Task: estimate the r2SCAN molecular dynamics result for one impact of a neutral 15 eV Ar atom on bare amorphous Al2O3 (normal incidence, aimed 0.1 Å from the highest atom (O), path passing 0.10 Å from O at the top and 1.49 Å from Al 0.5 Å below the top, slab at 0 K) (remark: not checked against measurements; one trajectory, not a mean; a learned potential made the glass).
Answer: number of ruptured slab bonds left unhealed between the remaining atoms after relaxation 3 and post-relaxation number of new bonds between the remaining slab atoms 6